interstitial C at the Σ5 (310)[001] symmetric tilt grain boundary in bcc Mo, 0 K tensile test normal to the GB at fixed cross section, one C solute per 0.31 nm² of GB, bicrystal model with 52 sites, 5.2 Å smallest width and 13 Å GB spacing, elongation relative to the clean bicrystal, tension positive by PBEsol (remark: not fully relaxed) => normal stress σn (ε = 18%) 22.9 GPa, normal stress σn (ε = 21%) 23.1 GPa